We ran RPBE ΔSCF on r2SCAN+rVV10 geometries on a C atom (bonded to H and 2 C, and to Ti of the surface) of intact adsorbed CoCp(CO)2 on bare TiN(100) (coverage 0.86 per nm²) (remark: its lab check passed, but had no case like this; partly dissociated, with a bond stretched by over 18%) and found that its C 1s core-electron binding energy (CEBE) from E_F on a scale anchored to one measured line is 283.86 eV.
We ran r²SCAN on the Σ3 (111)[1-10] symmetric tilt CSL boundary in CsCl-type IrAl with Ir substituted by Ti (one solute atom per 0.62 nm²) (remark: not checked against measurements) and found that its E_seg at the most stable segregation site, relative to a substitutional site in bulk IrAl (negative if bound) is -0.95 eV.
We ran r2SCAN+rVV10 on the reaction O-H* + AlHMe2 → O-AlMe2* + H2 (first ligand exchange) on low-cristobalite SiO2(101) carrying 4.9 single (Q³) SiOH groups per 100 Å² (1.63 nm² cell) and found that its E_HOMO − E_vac of the slab after the reaction step with any gaseous product removed is -6.48 eV, its vacuum-aligned lowest empty level of the slab after reaction and purge of any gaseous product is -1.65 eV and its μ_after − μ_before for the surface in this step (per cell, outward component, without any gaseous product) is 0.01 e Å.
We ran PBEsol ΔSCF on r2SCAN+rVV10 geometries on a C atom (bonded to 2 H, C and Al; C-C 1.54 Å, C-Al 1.98 Å) of intact adsorbed AlEt3 on pristine (-111) facet of m-HfO2 (coverage 0.76 per nm²) (remark: not checked against measurements) and found that its C 1s binding energy shift relative to C bonded to 2 H, C and Al in gas-phase triethylaluminum is -1.23 eV.
We ran HSE06 on r2SCAN geometries on a Ga atom (with a share of the trapped electrons; neighbours O at 1.92, 1.93 and 1.96 Å; nearest metal Zn at 2.49 Å; 1.6 Å from the defect) at an O vacancy holding one H (charge -1; as H on metal; the missing O was bonded to 2 Ga and 1 Zn; nearest metals Ga at 1.6 Å, Zn at 1.6 Å, Ga at 1.9 Å, Zn at 3.6 Å and Ga at 3.8 Å) in amorphous InGaZnO4 (remark: such values missed their lab check; a learned potential made the glass; metals trap two of the electrons, and in HSE06 such forms are almost never as stable as charge +1; includes a lasting rearrangement of the glass) and found that its ⁷¹Ga C_Q is 27.6 MHz and its quadrupole asymmetry parameter η is 0.71.
When the reaction ScCl2* + F* → Sc vacancy + ScFCl2(g) at a top Sc atom (originally bonded to 6 F) on six-coordinated surface site of ScF3(100) (1.62 nm² cell) is calculated with HSE06-D3(BJ)//r2SCAN+rVV10 (remark: not checked against measurements; includes a rearrangement of the surface; the vacancy's form may be peculiar to r2SCAN+rVV10), the E_des of the etch product is 5.09 eV.
We ran r²SCAN on RuAl (space group Pm-3m) (under a constant hydrostatic tension of 2 GPa, in tension along [111], other stresses relaxed, stress and strain counted from the hydrostatic state) (remark: run without spin, though a magnetic state lies lower at the highest stress; past the first instability in r2SCAN) and found that its length of the most stretched Ru–Al bond at 15% tensile strain is 2.978 Å, its length of the most stretched Ru–Al bond at 17.5% tensile strain is 3.043 Å, its length of the most stretched Ru–Al bond at 20% tensile strain is 3.107 Å and its length of the most stretched Ru–Al bond at 22.5% tensile strain is 3.172 Å.
When a Ga atom (bonded to 4 O; 2.89 Å from the defect) at interstitial H (charge -1; as H on metal; nearest metals Ga at 1.6 Å, Zn at 1.8 Å, Ga at 2.9 Å, Ga at 3.2 Å and Zn at 3.2 Å) in amorphous gallium-zinc oxide (2:1 Ga:Zn) is calculated with LAK on r2SCAN geometries (remark: such values missed their lab check; a learned potential made the glass; usually not the lowest form at this charge; includes a lasting rearrangement of the glass), the ⁷¹Ga C_Q is -26.9 MHz.
We ran r2SCAN molecular dynamics on a recoiling Si atom in SiGe (space group F-43m) (bonded to 4 Ge, 144-atom cell at 0 K, kicked about 3° off [110], 38° from pointing at a bonded neighbour, on a line that passes 0.2 Å from the Si atom 3.9 Å ahead, one trajectory after a recoil of 20.6 eV) and found that its instantaneous KE of the primary recoil (t = 415.71 fs) is 0.31 eV, its instantaneous KE of the primary recoil (t = 619.42 fs) is 0.04 eV and its instantaneous KE of the primary recoil (t = 932.42 fs) is 0.18 eV.
When vanadium (V, which isn't a vacancy) on La's site in hexagonal La2O3 (space group P-3m1) (in its lowest form at each charge) is calculated with DD-r2SCAN (remark: not checked against measurements), the (+/0) donor level above the valence band is 3.26 eV, the pressure coefficient of the (+1/0) transition level relative to the valence band maximum is -17 meV/GPa and the d(E_C − E_T)/dp, +1/0 level is 21 meV/GPa.
When the dissociation of adsorbed SiHI2 into adsorbed SiI2 and adsorbed H on the Si-terminated (021) surface of C49-TiSi2 (indexed with a < c < b) is calculated with harmonic transition-state theory on optB88-vdW//rev-vdW-DF2 (remark: the same calculation in rev-vdW-DF2 missed its lab check on barriers; an adsorbate has partly split; a lower path, on which other bonds change too, may exist), the lg(k_rev/s⁻¹) at 300 °C, site-normalised, unit coverages is 7.5.
We ran r2SCAN+rVV10 on an inhibitor layer of ethanol (bound by EtOH → C2H5O* + H*, opening a bond of the surface) on amorphous Si3N4 with 4.3 NH2 and 4.3 NH per nm² (1.16 nm² cell) (remark: this method missed its lab check on layers' densities and losses; one patch of a glass that a learned potential made; sensitive to the site; the slab has a lower form; this layer may not form) and found that its ΔE per molecule added, θ = 0 → 0.9 nm⁻² is -1.98 eV.
When gaseous SiHF2I⁻ (doublet, anion of: difluoroiodosilane) is calculated with ωB97X-D3(BJ), the Si–H interatomic distance is 1.500 Å, the shortest Si–F bond length (central atom to ligand) is 1.634 Å, the max. central atom-ligand distance d(Si-F) is 1.666 Å, the Si–I interatomic distance is 2.826 Å, the fluorine–silicon–fluorine angle is 98 degrees and the minimum bond angle θ(F–Si–H) is 100 degrees.
We ran HSE06 on r2SCAN+rVV10 geometries on the 180° DW on (10-10) in wurtzite-type Al0.500Mg0.250Si0.250N (the zigzag inversion boundary IDB*, one random arrangement of 216 sites) (remark: not checked against measurements) and found that its γ_DW is 217 mJ/m² and its mean domain-wall motion barrier (rigid planar wall, one step) is 505 mJ/m².
When the aqueous cleavage of the B-O bond of B(OH)2-OSi(OH)3 (a cluster model of borosilicate glass) by HF2⁻ with NH4⁺ (3 further explicit waters, etchant at 1 mol/L, its parts already together, associative path) is calculated with ωB97M-V/SMD//B3LYP-D4 (remark: this method missed its lab check; the change with temperature is unreliable), the ΔG‡ at 80 °C (maximum rise in G from the reactants or any prior minimum) is 51.8 kJ mol⁻¹ and the log10(k_Eyring/s⁻¹) per bond at 80 °C with 1 mol/L pre-associated etchant is 5.2.
When the gas-phase ion-pair formation e⁻ + GaCl2(NMe3) → GaCl2⁻ + NMe3⁺ + e⁻ is calculated with r2SCAN-D4//ωB97X-D3(BJ) (remark: not checked against measurements), the minimum energy thermochemically required for the reaction at 0 K is 5.76 eV.
We ran transition-state theory on r2SCAN+rVV10 on tetrakis(dimethylamido)hafnium adsorbed on a full inhibitor layer of acetylacetone (enol) (bound by Hacac + OH* → C5H7O2* + H2O; 2.8 per nm²), less one molecule per cell, on wurtzite CoO(0001) with 5.7 bridging OH per nm² (a model of native cobalt oxide) (1.40 nm² cell) (remark: not checked against measurements; it binds more strongly between the inhibitors; rates may be too high at low temperature; with estimated vibrations) and found that its log10 of the pre-exponential for desorption of the adsorbed molecule without reaction, in s⁻¹, at 250 °C is 19.1.
We ran RPBE on the hcp Ru(0001) / 7 atomic planes of Ta-terminated rock-salt TaN(111) / 3 atomic planes of hcp Ru(0001) / fcc Cu(111) junction (listed from the bottom up, matched at 12:9:12:13 surface cells, strained by up to 1.4%, each crystal's close-packed rows turned from the last one's by 30° then 30° then 16°) (remark: the same calculation in r2SCAN missed its lab check; an idealized interface; a lower structure may exist) and found that its W_ad of the Ru(bottom)/TaN interface is 5.06 J m⁻², its work of adhesion (between the TaN and the Ru) is 4.96 J/m² and its work of adhesion between the Ru and the upper Cu is 2.61 J m⁻².
We ran r2SCAN+rVV10 on bare rutile TiO2(110) with atomic Cl adsorbed (coverage 0.87 per nm²) (remark: a self-trapped state could be lower; the gap nearly closes, so it's sensitive to the cell and method; a bond of the surface opens) and found that its deformation energy of the substrate is 1.81 eV, its E_int between the deformed adsorbate and surface is -2.69 eV, its ΔE_c,nl on adsorption (nonlocal dispersion term) is -0.14 eV, its zero-point energy change upon adsorption (ΔZPE) is 0.03 eV and its top harmonic vibrational wavenumber of the adsorbate is 413 1/cm.
We ran rev-vdW-DF2 on CHCCHCHCC dissociation into CHCCH and CHCC on the Si-terminated (011) surface of IrSi (lattice axes b < a < c) and found that its d(C–C) at the saddle point for the bond being cleaved is 2.35 Å, its magnitude of the TS imaginary frequency with the slab atoms held fixed is 370 1/cm, its net Bader charge on the adsorbate in the activated complex is -2.32 e and its zero-point energy contribution to the forward activation barrier is -0.13 eV.
When the reaction BHFCl(g) + e⁻ → BHCl⁺(g) + F⁻(g) + e⁻ is calculated with B2GP-PLYP-D3(BJ)//ωB97X-D3(BJ) (remark: not checked against measurements), the minimum energy thermochemically required for the reaction at 0 K is 11.33 eV.
When a trivalent silicon defect bonded to three oxygen atoms near the SiO2/Si(001) interface in model 3 (3.6 Å into the amorphous SiO2 from interface 2) is calculated with HISS (remark: one site in one model; shallow levels aren't counted), the equilibrium trap charge state with E_F at E_v of Si is 1 e and the most stable charge state for a Fermi level at the Si conduction-band edge is 0.00 e.
We ran HSE on an erbium atom occupying an indium lattice site in zinc-blende InAs (space group F-43m) (neutral charge state) and found that its Er–As distance to the 4 nearest As neighbors is 2.74 Å and its spring constant along the Er–As axis for each of the 4 nearest As atoms is 6.1 eV/Å².
We ran r2SCAN-D4/SMD//B3LYP-D4 with no outer waters on the aqueous conversion of [CeCl(H2O)7]³⁺ (square antiprismatic, singlet) to [CeCl(H2O)9]³⁺ (bicapped square antiprismatic, singlet) (balanced by liquid water) (remark: not checked against measurements) and found that its ΔG°(25 °C) is 28.2 kJ mol⁻¹.
We ran CCSD(T)//ωB97X-D3(BJ) on gaseous SiFCl2 (name: dichlorofluorosilyl radical) (remark: not checked against measurements) and found that its vertical ionisation energy (VIE) is 9.51 eV, its vertical electron affinity EA_v is 1.81 eV and its vertical photodetachment energy of the anion is 3.70 eV.
We ran r2SCAN-D4//ωB97X-D3(BJ) on the reaction IrHF2(g) + e⁻ → IrF2⁺(g) + H⁻(g) + e⁻ (remark: not checked against measurements) and found that its minimum energy thermochemically required for the reaction at 0 K is 12.59 eV.
We ran PBEsol on rescaled r2SCAN geometries on AlCu3 (space group Pmmn) (with the a axis shorter than b) (remark: not checked against measurements) and found that its area-normalized bulk ballistic conductance G_bal/A along [010] at 300 K is 0.960 ×10¹⁵ S/m².
When a pair of neutral Cr and Sb atoms in vacuum (lowest electronic state found, relative to the separate atoms) is calculated with scalar-relativistic Hartree-Fock (remark: not checked against measurements), the interaction potential at an internuclear distance of 1.3 Å is 52.28 eV, the interaction potential at an internuclear distance of 1.4 Å is 35.26 eV, the interaction potential at an internuclear distance of 1.5 Å is 24.15 eV, the interaction potential at an internuclear distance of 1.6 Å is 16.76 eV, the interaction potential at an internuclear distance of 1.8 Å is 8.102 eV and the interaction potential at an internuclear distance of 2 Å is 3.632 eV.
We ran ωB97M-V//ωB97X-D3(BJ) on the gas-phase dissociation TiH2Cl2⁻ → TiH2Cl⁻ + Cl (remark: not checked against measurements; unsure, as CCSD(T) disagrees) and found that its 0 K dissociation energy is 5.04 eV.
When the etch step (*Si)SiF3 + F(g) → *Si• + SiF4(g) (F• breaking the last Si-Si back bond; once the site has reacted with 2 F2) on F-terminated Si(111) with one F per top-layer Si atom (1.15 nm² cell) is calculated with r2SCAN+rVV10 (remark: this method missed its lab check on barriers; an adsorbed atom starts beneath the surface; no saddle was found; semilocal DFT tends to lower or remove radicals' barriers), the forward activation energy, relative to the initial state (IS) is 0.00 eV.
When a C atom (bonded to H and 2 C, and to Ir of the surface; one of 4 alike) of intact adsorbed benzotriazole on pristine iridium (111) substrate (coverage 0.98 per nm²) is calculated with RPBE ΔSCF on r2SCAN+rVV10 geometries (remark: its lab check passed, but had no case like this), the C 1s core-electron binding energy (CEBE) from E_F on a scale anchored to one measured line is 284.41 eV.
When an Al atom (bonded to 3 C, and to 2 Ni of the surface) of intact adsorbed AlEt3 on bare (010) surface of NiSi (space group Pnma, b < a and b < c) (coverage 0.89 per nm²) is calculated with RPBE ΔSCF on r2SCAN+rVV10 geometries (remark: not checked against measurements; the thin slab distorts; the surface is metastable, as it has a lower form; at best metastable, as a reacted form is lower), the core-level Al 2p3/2 binding-energy shift (relative to Al bonded to 3 C in gaseous AlEt3, after adding the adsorbate-free surface's work function) is -1.98 eV.